La3RhPdPtSn3 (No. 174)
functional: r2SCAN
volume: 24 Å³/atom

Ca4MgPt (No. 216)
functional: r2SCAN
volume: 31 Å³/atom